Simulation summary

| Compound | Case | Functional | Remark | Oxygen-17 quadrupolar coupling C_Q [MHz] |
|---|---|---|---|---|
| low-density amorphous InGaZnO4 (5.24 g/cm³) | O atom (bonded to 1 In and 2 Ga; 2.60 Å from the defect) at an O vacancy (charge 0; the missing O was bonded to 2 Ga and 1 Zn; nearest metals Ga at 1.6 Å, Ga at 1.7 Å, Zn at 2.6 Å, Ga at 3.3 Å and Zn at 3.5 Å) | HSE06 on r2SCAN geometries | such values missed their lab check; a learned potential made the glass | 5.44 |